Simulation summary

ordered Sn0.25Ge0.5Si0.25O2 in #10 by rigid-ion Morse (force field) (remark: doubtful: the cell and its end members may not have kept one structure) → mixing energy relative to Ge3SiO8 and Sn3SiO8 in the P2/m structure 25.44 meV per atom